DFT results

SrLaIn4 (space group #216) | r2SCAN meta-GGA | ΔH_f -0.56 eV atom⁻¹
(ClF2)(BF4) (difluorochlorine(III) tetrafluoroborate) (space group #14) | HSE06 hybrid DFT | computed electronic band gap 5.66 eV